formula  space group  system  functional  remark  density of states within about 0.2 eV of the Fermi level [states/eV per atom]
Ag1 Ga2 Sc2  #127  (100) facet, 6.7 Å film  PBEsol  -  1.056
Au2Al  Cmc21  (010) surface, 8.9 Å film  HSE06  -  0.311
Fe1 Ga1 Zr4  #124  (110) facet, 13.7 Å film  r2SCAN+rVV10  -  0.953
La1 Pd4 Sn2  #140  (101) facet, 14.6 Å film  r2SCAN  -  0.493
Hg1 Sn1 Yb1  #186  (112̄0) facet, 9.6 Å film  r2SCAN  doubtful: the cells may differ in a second way, such as a distortion that only some of them made, so their differences needn't come from the stated change  0.488
Sc4BBr3Cl2  C2/m  (010) surface, 5.4 Å film  r2SCAN+SOC  -  0.658
In2 Pt2 Sr1  #11  -  PBEsol  -  0.481
Ta2VC2  R-3m  (11-20) surface, 7.7 Å film  PBEsol  -  0.698